La₅Ir₂Au (I4/mcm)
functional: r2SCAN meta-GGA
calculated energy band gap: 0.00 eV

Ba3As2 (I-42d)
functional: HSE06 hybrid DFT
calculated energy band gap: 0.56 eV

La₂GeS₅ (P2₁/c)
functional: HSE06 hybrid DFT
calculated energy band gap: 3.02 eV

C₆H₁₀ClN₃ (C2/c)
functional: HSE06 hybrid DFT
calculated energy band gap: 4.08 eV

K2Tl2MnCl6 (C2/m)
functional: HSE06 hybrid DFT
calculated energy band gap: 4.38 eV

Pt(NH₃)₄Cl₂·4NH₃ (P2₁/c)
functional: r2SCAN+rVV10
calculated energy band gap: 4.40 eV

CsP₂SeO₈ (C2/m)
functional: r2SCAN meta-GGA
calculated energy band gap: 0.00 eV

Hf₃GeAs₂ (Immm)
functional: r2SCAN meta-GGA
calculated energy band gap: 0.00 eV